compound & symmetry & case & theory & volume [Å³ per atom] \\
\hline
In2GaAlP4 & Pm & uniaxial strain ε = -2% along [010] & r2SCAN & 22.8 \\